Simulation summary

When LaRhIn2 intermetallic (space group Cmcm, orthorhombic) is calculated with DFT (PBEsol), the density of states within about 0.2 eV of the Fermi level is 0.456 states/eV per atom.